{"compound": "wurtzite GaN with Sc on 33.3% of the cation sites, with the dopants filling whole columns along c", "system": "stress-free, Ga32Sc16N48 cell", "method": "DFT-PBEsol", "remark": "not checked against measurements", "static permittivity perpendicular to c (at fixed strain)": 11.29, "static permittivity along c (at fixed strain)": 13.40}
{"compound": "hydroxylated monoclinic ZrO2(-111), with 4.5 bridging OH per nm²", "system": "reaction [C4H10O3P]H* + HfCl4 → [C4H10O3P]HfCl3* + HCl at a full inhibitor layer of butylphosphonic acid (bound by BuPO3H2 + OH* → PC4H10O3* + H2O; 4.5 per nm²), less one molecule per cell,, 1.33 nm² cell", "method": "rev-vdW-DF2//r2SCAN+rVV10", "remark": "not checked against measurements; a chelated product may be lower; the reference layer relaxed to a lower form", "reaction energy (from the separated reactants to the separated products) [eV]": -0.71}
{"compound": "non-crystalline In–Ga–Zn oxide with [In]:[Ga]:[Zn] = 1:3:2", "system": "O atom (bonded to 2 In and 1 Zn at 1.93 to 2.12 Å), quenched sample no. 3, free of defects", "method": "HSE06 on r2SCAN geometries", "remark": "such values missed their lab check; a learned potential made the glass", "quadrupole coupling C_Q of ¹⁷O [MHz]": 5.17}
{"compound": "the gas-phase reaction CH3NHCN → CH3 + NHCN", "method": "RPBE//PBE0-D3(BJ)", "reaction enthalpy at 298 K [kJ/mol]": 269.7}
{"compound": "gaseous SnCl2(OH2)", "system": "name: aquadichlorotin", "method": "ωB97X-D3(BJ)", "Sn-Cl distance (center to ligand) [Å]": 2.399, "Sn-O distance [Å]": 2.400, "Cl-Sn-Cl angle [degrees]": 97, "Cl-Sn-O angle [degrees]": 81}
{"compound": "H-covered Si(001)-2×1 with rebonded SB steps", "system": "reaction Si3H8(g) + H* → SiH3* + Si2H6(g) (exchange with a surface group; the molecule's Si atom gives one of its own H atoms to the leaving group, and takes the surface's) at a surface Si atom that is rebonded to a step, lateral cell area of 4.73 nm²", "method": "rev-vdW-DF2//r2SCAN+rVV10", "remark": "not checked against measurements", "adsorption energy before reaction (negative if bound) [eV]": -0.47, "reaction energy (from the separated reactants to the separated products) [eV]": -0.26, "reaction energy (from the separated reactants to the adsorbed products, before desorption) [eV]": -0.59, "desorption energy of the gaseous product [eV]": 0.33}
{"compound": "unsupported (010) nanosheet comprising 6 cationic layers of orthorhombic Pca21-HfO₂", "system": "polar along c, each face carrying 2 HF per 26 Å² surface cell", "method": "r2SCAN on r2SCAN+rVV10 geometries", "remark": "not checked against measurements; sensitive to the arrangement of H", "magnitude of the difference between its faces' vacuum levels [eV]": 0.00}
{"compound": "H-covered In₀.₅Ga₀.₅P(001), 2×2 reconstructed", "system": "reaction In(CH3)3(g) + H* → In(CH3)2* + CH4(g) (exchange with a surface group; the molecule's C atom bonds to the surface group's H atom, and the rest of the molecule stays on the surface) at a surface P atom, each dimer carrying one hydrogen atom, supercell area 1.28 nm²", "method": "transition-state theory on HSE06-D3(BJ)//r2SCAN+rVV10", "remark": "not checked against measurements; one random arrangement of the alloy", "log10 of the rate of crossing the barrier in s⁻¹ (from the gas at 1 Torr, per free site, 400 °C)": 2.5, "log10 of the rate of crossing the barrier in s⁻¹ (from the gas at 1 Torr, per free site, 550 °C)": 2.1, "log10 of the rate of crossing the barrier in s⁻¹ (from the gas at 1 Torr, per free site, 700 °C)": 1.8, "log10 of the rate constant of crossing the barrier in s⁻¹ (from the adsorbed state, 400 °C)": 6.3, "log10 of the rate constant of crossing the barrier in s⁻¹ (from the adsorbed state, 550 °C)": 7.5, "log10 of the rate constant of crossing the barrier in s⁻¹ (from the adsorbed state, 700 °C)": 8.2}
{"compound": "wurtzite-phase ZnO(0001), hydroxylated at 5.6 bridging OH per nm², with a subsequently adsorbed load of 7.4 HCl per nm²", "system": "A = 1.08 nm² per surface cell", "method": "HSE06//r2SCAN+rVV10", "remark": "a rebuilt layer, which a real surface needn't reach; the polar slab has an unscreened field", "highest occupied level of the slab (relative to vacuum) [eV]": -7.78, "lowest unoccupied level of the slab (relative to vacuum) [eV]": -4.63}
{"compound": "gas-phase dissociative electron attachment e⁻ + SnH2Et → SnHEt⁻ + H", "method": "r2SCAN-D4//ωB97X-D3(BJ)", "remark": "not checked against measurements", "thermochemical threshold energy at 0 K [eV]": 0.99}
{"compound": "quartz (SiO₂)", "space_group": "P3₂21, no. 154", "system": "Oᵢ–Ge_Si center, charge -1, spin 1/2, about C1 symmetry, nucleus: Si with 5 O at 1.64 to 1.79 Å, 1.7 Å from the atom with the most spin", "method": "hybrid DFT (HSE06)", "remark": "the isotropic part lacks core polarization", "isotropic ²⁹Si hyperfine coupling a [MHz]": 49.6, "axial ²⁹Si hyperfine coupling b (A∥ = a + 2b) [MHz]": -1.51}
{"compound": "an In dangling bond (backed by two P and one O) near the interface of Al2O3 on In-terminated InP(001)", "system": "0.4 Å into the InP from interface 2, the lower cation-terminated (001) face of InP against Al2O3, total charge 0, reaction: In• + H2O → In-OH + H", "method": "HISS", "remark": "one path at one site in one model; the released atom ends up bonded, not free; the products have a lower arrangement; not checked against measurements", "energy of the final state relative to the neutral dangling bond alone and H2O in the gas [eV]": 0.57}
{"compound": "triply Ge-backbonded Ge dangling-bond defect with additional H close to where HfO₂ meets the (001) face of germanium", "system": "0.4 Å inside the Ge from interface 1, where its top (001) surface meets HfO₂", "method": "hybrid DFT (HSE06)", "remark": "one site in one model", "net spin moment (charge state 0) [μB]": 0.00}
{"compound": "wurtzite GaN", "space_group": "P63mc", "system": "Ag on Ga's site, charge -2", "method": "DFT (r2SCAN)", "distance from Ag to N (the nearest N) [Å]": 2.22, "stretching force constant between Ag and N (the nearest N) [eV/Å²]": 4.6, "distance from Ag to N (the 2nd to 4th nearest N) [Å]": 2.26, "stretching force constant between Ag and N (the 2nd to 4th nearest N) [eV/Å²]": 4.3}
{"compound": "the gas-phase reaction HfCl3(NMe2) → HfCl3 + NMe2", "method": "CCSD(T)//PBE0-D3(BJ)", "remark": "not checked against measurements", "bond dissociation enthalpy at 298 K [kJ/mol]": 410.6}
{"compound": "amorphous Si3N4 with 4.3 NH2 and 4.3 NH per nm²", "system": "reaction Mo(CO)6 → Mo(CO)5* + CO at a full inhibitor layer of acetylacetone (enol) (bound by Hacac + NH2* → C5H7O2* + NH3; 3.4 per nm²), less one molecule per cell,, 1.16 nm² cell, gas at 10 Pa", "method": "transition-state theory on r2SCAN+rVV10", "remark": "not checked against measurements; from a constrained structure, not a true saddle; its edge-sharing tetrahedra may be unusually reactive; one patch of a glass that a learned potential made; the slab has a lower form; with estimated vibrations", "log10 of the prefactor of the reaction from the adsorbed state in s⁻¹ (250 °C)": 12.2, "log10 of the rate constant of the reaction from the adsorbed state in s⁻¹ (250 °C)": -6.5}